r²SCAN gives CuNaSe (Pnma, no. 62) a K_0 of 21 GPa.
r²SCAN gives Mo2Ga3 (P4/m) a theoretical E_g of 0.00 eV.
r²SCAN gives Al3BC (P63mc, no. 186) a net magnetization of 0.00 μB per atom.
HSE gives Ti8PbGe15O48 (P1, no. 1) an average volume per atom of 13.0 Å^3/atom.
r²SCAN+U+rVV10 gives CuLi2O2 (Immm, no. 71) a K_0 of 103 GPa.
r²SCAN predicts that PdZn10O12 (40-1) (C2/m, no. 12) has a surface energy per unit area of 0.89 J/m².
r²SCANh gives Be24Zn7GeTe32 (P-42m, no. 111) a formation enthalpy of -0.48 eV/atom.
r²SCAN predicts that GaCu4 (I4/m, no. 87) has an average volume per atom of 12.0 Å^3/atom.
r²SCAN+rVV10 gives LiRh4In5 (Cmmm) a formation enthalpy of -0.48 eV/atom.
r²SCAN predicts that the (01-12) surface of CoGaAl2O6 (R3) (no spin) has a surface energy per unit area of 1.78 J/m².
r²SCAN+rVV10 predicts that Ta4MnAg5Cs10Te20 (Fdd2, no. 43) has a calculated density of 5.38 g/cm^3, a formation energy with respect to competing phases of 44 meV per atom, a cohesion energy of 3.52 eV/atom and a total density of states (TDOS) at E_F of 0.00 per eV per atom.
r²SCAN predicts that SnB3O6 (P2, no. 3) has an average volume per atom of 12.1 Å^3/atom.
HSE gives La2SiC (I-42d, no. 122) a theoretical E_g of 0.00 eV.
r²SCAN+rVV10 gives Sn3Na2B3N3Se4 (P321, no. 150) a calculated density of 4.43 g/cm^3.
r²SCAN gives HfOS (P213) a formation enthalpy of -2.81 eV/atom.
r²SCAN gives Zr6GeSb (310) (P-4, no. 81) a vacuum work function of 3.54 eV.